formula & system & functional & remark & bond cleavage energy at 0 K [eV] \\
\hline
gas-phase dissociation Rh(acac)(C2H4)2 → Rh(C2H4)2 + acac & acac: acetylacetonato & PBE0-D3(BJ)//ωB97X-D3(BJ) & not checked against measurements & 3.62 \\
gas-phase dissociation SiH2(SMe) → SiH(SMe) + H & - & r2SCAN-D4//ωB97X-D3(BJ) & not checked against measurements & 2.41 \\